First-principles data

Crystal & Symmetry & System & Theory & Remark & Result \\
\hline
GaAl$_{7}$N$_{8}$ & Cm & titanium-for-gallium substitution, ordered alloy & r2SCAN with HSE06 band edges & such peaks were too low in GaN; this method missed its lab check on levels & vertical emission energy for radiative hole capture by the 0 state 3.04 eV \\
anatase TiO2 with 1 Hf for Ti in 8 formula units & - & (001) film at +2% biaxial strain, space group P2 & DFT-PBEsol & not checked against measurements & strain-induced energy change ΔE from the zero-stress state 23.0 meV per formula unit; average in-plane stress (tensile positive) 5.1 GPa \\